Simulation summary

Ga<sub>3</sub>Zn<sub>3</sub>Mg<sub>2</sub> (Pmmm) was studied in DFT-r2SCAN, where its permittivity at 633 nm (ε1) equals -43 and its permittivity at 633 nm (ε2) equals 30.